DFT results

Crystal & Symmetry & Theory & Frequency of the most intense IR-active phonon [cm-1] & Band strength A of the most intense IR absorption [km/mol] & sum of IR intensities [km/mol] & Largest ωLO among the polar modes [cm-1] & experiment \\
\hline
KF & Fm-3m & r²SCAN & 193 & 293 & 293 & 324 & zone-centre LO phonon = 326 cm⁻¹ (cubic) \\
MgZnTe2 & Cm & r²SCAN+rVV10 and r²SCAN & 249 & 143 & 809 & 301 & - \\
cubic perovskite HgRbF3 & Pm-3m & r²SCAN & 387 & 665 & 1062 & 447 & - \\
MgSrSF2 & P4mm & r²SCAN & 299 & 359 & 1573 & 462 & - \\
CoAgF6 & P-1 & r²SCAN+U+rVV10 and HSE06 & 651 & 543 & 2311 & 725 & - \\
Zr3O3N2 & Cmcm & r²SCAN & 434 & 4933 & 13471 & 782 & - \\
InZnON & Pca2_1 & r²SCAN & 413 & 803 & 2951 & 615 & - \\
Cu4O9P2 & P-1 & r²SCAN and HSE06 & 1065 & 1808 & 10860 & 1178 & - \\
Al17O21N3 & P1 & r²SCAN & 491 & 2121 & 34337 & 984 & - \\
MgCd2ZnTe4 & I-4 & r²SCAN+rVV10 and r²SCAN & 249 & 372 & 1281 & 273 & - \\
ScK3Si2O7 & P6_3/mmc & r²SCAN & 920 & 4252 & 9928 & 1091 & - \\
Mg(HSeO3)2 & P21/c & r²SCAN & 2946 & 4227 & 10472 & 3043 & - \\